DFT results

CoNiAs in P4/nmm by DFT (PBEsol) → cell volume per atom 12.0 Å³ per atom
Hf₂Ir₂CoNiAl₂ in P-4m2, tetragonal, under uniaxial strain of -1% in the [100] direction by DFT (PBEsol) → cell volume per atom 14.5 Å³ per atom
Ni₂AgCu₅ in Pmm2, orthorhombic, under uniaxial strain of -3% in the [100] direction by HSE06 hybrid DFT → calculated energy band gap 0.00 eV
Hg₃ZnS₂Se₂ in Cmm2, orthorhombic, under uniaxial strain of -1% in the [100] direction by DFT (PBEsol) → cell volume per atom 25.4 Å³ per atom
Ta₃W₂Nb₃ in Imm2, orthorhombic, under 4 GPa by DFT (PBEsol) → DOS within ~0.2 eV of EF 1.008 states/eV per atom
Zn8SeTe7 in Pmm2, +2.4% shear strain between [100] and [001] by r2SCAN meta-GGA → strong optical absorption onset E_onset at 10 μm⁻¹ 2.821 eV, reflectance at 589 nm 26.75 %, n(589 nm) 3.138, n(193 nm) 1.760
C₄H₄Br₂ in P-1, triclinic, using the C₄H₄I₂ cell parameters by DFT-LDA → effective mass of electrons 2.18 m_e
K₂InH₅ in P4/mmm, tetragonal by r2SCAN meta-GGA → stiffness matrix element C33 62.29 GPa, stiffness matrix element C44 10.13 GPa, νH 0.249, polycrystalline longitudinal sound velocity 3.743 km s⁻¹, transverse sound velocity vt of the polycrystalline aggregate 2.163 km s⁻¹, Debye temperature from elastic wave velocities 275.1 K
VPt2S6 in R-3, spins ferromagnetic by mBEEF → net spin moment 0.13 μ_B/atom
RhC6N6H3 in P-31m, -2.4% biaxial strain in the (0001) plane by PET-OMat-S (machine-learned potential) → cell volume per atom 13.7 Å³ per atom
CaMgZr₂O₆ in Pmn2₁, orthorhombic by rigid-ion Morse (force field) → wavenumber of the lowest-lying optical phonon at the Brillouin zone centre (negative if imaginary) -32.79 cm-1
Fe₃CoPtNi₇ in Pmmm, orthorhombic, biaxially strained by +1% in the (001) plane by DFT (PBEsol) → a-axis length 3.564 angstrom, unit cell dimension b 3.608 angstrom, lattice parameter c 10.41 angstrom, ρ_calc 10.32 g/cm³, mean NN distance 2.469 angstrom, shortest Fe–X distance (X in the first shell) 2.453 angstrom